DFT results

Ba2P7I [P21/m], neutral Ba vacancy (next to 1 I and 10 P), 40-atom cell, from the pure elements / DFT-PBEsol / energy of formation 5.54 eV
CuHgInTe3 [Cm], neutral Te interstitial, 36-atom cell, from the pure elements / PET-OMAD-S (machine-learned potential) / energy of formation 1.58 eV